InYLa2O6 (P21/c) | HSE06 | calculated lowest direct bandgap 5.99 eV | calculated band-gap energy (incl. SOC) 5.68 eV